DFT results

When the gas-phase reaction Al(CH3CH(CH3)O)(CH3)2 + Si(NH2)4 → Al(NHSi(NH2)3)(CH3)2 + CH3CH(CH3)OH (second reactant: a molecular model of an amino group; surface modeled: silicon nitride) is calculated with transition-state theory with Eckart tunneling on ωB97M-V//ωB97X-D3(BJ) (remark: not checked against measurements; overstated, as the saddle lies below the reactants), the log10 of the reaction probability per collision (100 °C, high-pressure limit) is -3.0, the log10 of the reaction probability per collision (200 °C, high-pressure limit) is -3.8, the log10 of the reaction probability per collision (300 °C, high-pressure limit) is -4.3 and the log10 of the reaction probability per collision (400 °C, high-pressure limit) is -4.7.
When an isolated Ne⁰–Al⁰ atom pair (best candidate found for the electronic ground state) is calculated with scalar-relativistic r2SCAN, the energy of the next electron configuration found above the lowest (2.8 Å apart) is 0.28 eV and the energy of the next electron configuration found above the lowest (3 Å apart) is 0.18 eV.
We ran HSE06 on a vacancy of O next to a vacancy of O in alpha-quartz SiO2 (P3221) (charge +1, spin 1/2, about C1 symmetry, nucleus: Si with 4 O at 1.58 to 1.81 Å, part of the defect, 4.85 Å from the atom with the most spin) (remark: this charge is never the stable one; the isotropic part lacks core polarization) and found that its isotropic ²⁹Si hyperfine coupling a is 0.10 MHz and its axial ²⁹Si hyperfine coupling b (A∥ = a + 2b) is -0.17 MHz.
When the reaction Co(tmeda)Cl* + Al(CH3)2Cl2* → Co(tmeda)(CH3)Cl* + Al(CH3)Cl2* on Al/Co-terminated CoAl(110) (tmeda: tetramethylethylenediamine) is calculated with RPBE//rev-vdW-DF2 (remark: a bond is so stretched that an adsorbate may be little more than its pieces; a pose with a barely broken bond is lower; the barrier may be far too high, as the path may not begin at the reactant's lowest pose; only an estimate, as no saddle converged), the activation barrier from the separately adsorbed reactants is 2.87 eV.
We ran r2SCAN+SOC on Tl₃Lu₅ (P6₃/mcm, hexagonal) (structure optimized with r2SCAN) and found that its mean Fermi velocity is 1.91 ×10⁵ m/s.
When a free-standing (010) film of 6 cation layers cut from monoclinic (P21/c) HfO2 (with 4 H2O taken up on each face per 26 Å² cell) is calculated with PBEsol on r2SCAN+rVV10 geometries (remark: not checked against measurements), the energy relative to the bulk monoclinic (P21/c) phase and free H2O at 0 K is -313.1 meV per cation.
We ran r2SCAN+rVV10 on F-covered Al(111) at a coverage of 21.8 F atoms/nm², starting from the clean surface (surface area of 0.83 nm² per cell) (remark: a rebuilt layer, which a real surface needn't reach) and found that its mean F-Al bond length (added F bonded to 2 Al) is 1.816 Å.
When InP:C (F-43m, N_C = 6.1×10²⁰ cm⁻³, 3.12% of P sites) (ordered doping with neutral centers, lattice parameters constrained to undoped r2SCAN+rVV10 values, excluding spin-orbit coupling) is calculated with LAK on r2SCAN geometries (remark: not checked against measurements), the Fermi level below the valence band edge (undoped host with as many holes in rigid bands) is 0.166 eV and the density of states at the Fermi level (undoped host with as many holes in rigid bands) is 5.7e+21 per eV per cm³.